At the r²SCAN+rVV10 level, the etch step Cl(g) → Cl (on the site's own Si), with the surface's Si-Si and Si-Si (the named bond) parted, and Si-Cl formed (the first reaction of Cl• near the Si-Si back bond of (*Si)2SiCl2; once the site has reacted with 1 Cl2) on Si(111) with a full layer of Cl, one on each top Si atom (1.15 nm² cell) (remark: an adsorbed atom starts beneath the surface; includes the strain of a crowded layer) shows a Si-Cl separation at the saddle point (bond formed in the reaction) of 2.76 angstrom and an ω_imag at the TS, lower bound on its absolute value of 210 cm-1. According to r²SCAN+rVV10, the etch step (*Ge)SiCl3 + *Ge-Cl → *Ge + *Ge + SiCl4(g) (SiCl4 leaving, with a neighbour's Cl; once the site has reacted with 2 Cl2) on (100) surface of Si₀.₅Ge₀.₅ in the 2×1 reconstruction with one Cl at each end of every dimer (at the Si that starts bonded to Cl at 2.07, Cl at 2.07, Cl at 2.08, Cl at 2.68 and Ge at 2.55 Å, whose 2.55 Å bond breaks, 1.22 nm² cell) (remark: includes the strain of a crowded layer; one random arrangement of the alloy) has a Si-Cl distance at the transition state (a bond that the reaction forms) of 2.27 Å, a scissile Ge–Cl bond length in the transition structure of 2.48 angstrom and a scissile Si–Ge bond length in the transition structure of 3.19 angstrom.